Simulation summary

| Formula | Symmetry | Case | Functional | Remark | Result |
|---|---|---|---|---|---|
| SiTe | R3m | - | HSE06 | - | electron Fermi-surface complexity factor calculated with the HSE06 hybrid functional 6.9; effective mass m* of electrons along the axis of smallest mass from the HSE06 hybrid functional 0.11 m0; HSE06 conduction-band effective mass in the heavy-mass direction 0.20 m0; minimum vertical separation between the two lowest conduction bands near the CBM (HSE06) 0.05 eV; assured n-type complexity factor calculated with the HSE06 hybrid functional 3.6; assured electron density-of-states effective mass (HSE06) 0.42 m0 |
| Rh/GaSb(001) interface | - | - | r2SCAN with HSE06 band edges | this method failed a lab check: a barrier's change between two contacts on one III–V crystal; this method failed a lab check: a barrier's change between two nitrides or other such compounds on Si or Ge | electron barrier height 0.431 eV; hole barrier height 0.106 eV |
| NiMoP | P-62m | - | r2SCAN | - | modulus of elasticity in shear 101 GPa; modulus of elasticity 269 GPa |
| film of tetragonal NbP(001) on scheelite-type ZrGeO4(001) | - | - | r2SCAN+rVV10 with HSE06 band edges | this method failed a lab check: a barrier's change between two metals on one substrate | electron barrier height 0.582 eV; hole barrier height 5.24 eV |
| interface between Pb(111) and polar orthorhombic hafnia-structured ZrO2(100) | - | - | r2SCAN+rVV10 | - | interlayer distance at the interface 2.73 Å |
| α-Ta(111)/tetragonal AlGaAs2(100) [zincblende (110)], coincidence cell 4 | - | - | r2SCAN+rVV10 | this method failed a lab check: work of separation | work of separation 3.22 J/m² |
| β-In0.25Ga1.75O3/β-AlGaO3 on β-Ga2O3(−201) | - | - | a dielectric-dependent hybrid + spin-orbit coupling | - | conduction band offset ΔE_c (positive if lower in β-In0.25Ga1.75O3) 0.885 eV; computed energy gap of β-In0.25Ga1.75O3 4.87 eV; computed energy gap of β-AlGaO3 6.05 eV |
| BiSiTe3 | R-3 | no spin | r2SCAN+D4 | - | density 6.06 g/cm³ |